Computed values

## clean CoSi$_2$(111) with the surface stacking sequence Si/Co/Si, S atom (bonded to 2 C, and to Co of the surface) of intact adsorbed thiophene, at a coverage of 0.91/nm²
r²SCAN ΔSCF on r²SCAN+rVV10 geometries results
remark: its lab check passed, but had no case like this
BE(S 2p3/2) relative to the Fermi edge with single-line experimental calibration: 163.45 eV

## gas-phase EI fragmentation pathway IrF(CO)$_2$ + e⁻ → Ir(CO)$_2$ + F⁺ + 2e⁻
r²SCAN-D4//ωB97X-D3(BJ) results
remark: not checked against measurements
E$_{th}$ (thermochemical, 0 K): 22.51 eV

## polar orthorhombic ZrO$_2$ (space group Pca2₁), (001) film, +3% biaxial strain, lowest-barrier unconstrained switching path found, 32 f.u.
LDA results
remark: not checked against measurements; the path passes a structure below both polar states; its saddle is one of uniform reversal
activation barrier for ferroelectric switching: 20.8 meV per formula unit

## H-covered Si(110) surface, band of the Si-H stretch of SiH bonded to three Si (2 modes per cell) at the reacting site before the step H* + H* → H2(g) (at two bonded surface atoms (Si-H and Si-H)), slab model with a cell area of 1.3 nm²
PBEsol results
d$_{avg}$ of the bonds involved in the stretching mode: 1.508 angstrom

## aminated monoclinic HfO2(001), with 3.8 bridging NH2 and 3.8 bridging OH per nm², etch step *Hf + *OH + HF(g) + NH3(g) → *Hf-F + H2O(g) + NH3(g) (HF turning OH into H2O, with NH3 as the proton's relay), 1.06 nm² cell
r²SCAN+rVV10 results
remark: the surface is metastable, as it has a lower form
Bader charge on the reacting O atom in the transition state: -1.32 e
Bader charge on the reacting F atom in the transition state: -0.79 e
Bader charge on the reacting N atom in the transition state: -1.14 e

## clean NiAl(110), As atom (bonded to 3 H, and to Ni of the surface) of intact adsorbed AsH3, at a coverage of 1.08/nm²
r²SCAN ΔSCF on r²SCAN+rVV10 geometries results
remark: its lab check passed, but had no case like this; its calibration, in a metal, may not carry over; at best metastable, as a reacted form is lower
BE(As 3d5/2) relative to the Fermi edge with single-line experimental calibration: 42.65 eV

## cyclo[CCHCHCHCH]_ad → CHCHCHCHC_ad on the (111) surface of Ir
r²SCAN+rVV10//rev-vdW-DF2 results
remark: the same calculation in rev-vdW-DF2 missed its lab check
activation barrier relative to the adsorbed reactant: 0.86 eV

## a free-standing (101) film of 6 cation layers cut from tetragonal (P42/nmc) HfO2, indexed on a 3.6 × 3.6 × 5.2 Å cell, 1×2 cell, bare, doped with 2 Y for Hf and 1 O vacancy per 89 Å² cell, dopants in the outermost cation layer
PBEsol on r²SCAN+rVV10 geometries results
remark: not checked against measurements; the doped film is only metastable
dopant formation energy with bixbyite Y$_2$O$_3$ as source and monoclinic HfO$_2$ as sink: -0.976 eV per Y
change in E$_{vac}$(dopant side) − E$_{vac}$(far side) due to doping: -0.15 eV

## gas-phase dissociative ionization e⁻ + Hf(OMe)3(SMe) → Hf(OMe)3⁺ + SMe + 2 e⁻
r²SCAN-D4//ωB97X-D3(BJ) results
remark: not checked against measurements
E$_{th}$ (thermochemical, 0 K): 9.75 eV

## initially bare Cu(110), after adsorbing 2.8 S per nm², reaction 1/2 S2(g) → S(surface), 0.72 nm² cell
rev-vdW-DF2//r²SCAN+rVV10 results
remark: r2SCAN+rVV10 missed its lab check
mean ΔE$_{rxn}$ from zero up to this coverage: -2.45 eV
mean ΔE$_{rxn}$ from 1.4 nm⁻² up to this coverage: -2.46 eV

## amorphous SiCN:H with a hydrogen content of 39 at.% (simulation cell Si$_{36}$N$_{22}$C$_{28}$H$_{54}$), reaction Si-C + HBr → Si-Br + H-C of one molecule with one Si-C bond, 3 typical bonds, averaged
r²SCAN+rVV10 results
remark: this method missed its lab check on reaction energies; the glass is a bond-switching model; many such bonds gave no path
reaction energy relative to the gas-phase molecule and the pristine glass (negative = exothermic): 0.47 eV

## (100) surface of HfF$_4$ with one extra HfF$_4$ unit, reaction Hf* + 4 F* + 2 SiBr4(g) → HfF2Br2(g) + 2 SiFBr3(g) at the added Hf atom (originally bonded to 6 F), in-plane supercell area: 1.52 nm2
r²SCAN+rVV10 results
remark: this method missed its lab check on which materials etch
overall energy of reaction per atom etched: 1.38 eV

## CH$_2$C(C)O(ads) → CH$_2$CO(ads) + C(ads) on Rh(111)
optB88-vdW//rev-vdW-DF2 results
remark: not checked against measurements
ΔE$_{rxn}$ (species adsorbed separately): -0.27 eV

## a-InGaZnO$_4$ model prepared by cooling at 3 K/ps, O atom (bonded to 3 In and 1 Ga; 3.81 Å from the defect) at an O vacancy holding one H (charge -1; as H on metal; the missing O was bonded to 3 In; nearest metals In at 1.6 Å, In at 2.1 Å, In at 2.2 Å, Ga at 2.9 Å and Ga at 3.5 Å)
r2SCAN results
remark: such values missed their lab check; a learned potential made the glass; metals trap two of the electrons, and in HSE06 such forms are almost never as stable as charge +1
¹⁷O QCC (C_Q): 2.30 MHz
asymmetry parameter η of the electric field gradient tensor: 0.65

## H-covered 4H-SiC(000-1) with bilayer steps, reaction SiH2(g) + H* → SiH3* (insertion in a surface bond) at a surface Si atom at a step's edge, 2.62 nm² cell
transition-state theory on RPBE//r²SCAN+rVV10 results
remark: not checked against measurements
base-10 logarithm of the rate constant (s⁻¹) at 1100 °C, with the adsorbed state as the initial state: 11.8
base-10 logarithm of the rate constant (s⁻¹) at 1350 °C, with the adsorbed state as the initial state: 11.9
base-10 logarithm of the rate constant (s⁻¹) at 1600 °C, with the adsorbed state as the initial state: 12.0

## interstitial hydrogen in amorphous indium gallium zinc oxide (In:Ga:Zn = 2:3:1), 174-atom cell, configuration 6
HISS + transition-state theory with r²SCAN prefactors results
remark: a learned potential made the glass; the activation energy is too high, to judge by measurements
activation energy of the defect's diffusivity at charge +1, 100 to 400 °C: 1.45 eV
log₁₀(D₀ / cm² s⁻¹) for charge state +1, 100–400 °C: -1.6